- AgCuSe₂ (102) surface (space group P4₂/ncm): r2SCAN surface energy 0.21 J/m2
- Hf7MoO16 (space group P1), (10-1) surface: r2SCAN (remark: may be polar) surface energy 1.41 J/m2
- Mg₃Zn₁₂GeTe₁₆ (116) surface (space group I4̄m2): r2SCAN surface energy 0.43 J/m2
- CaBi2Nb2O9 (space group Cmc21), (111) surface: r2SCAN surface energy 0.92 J/m2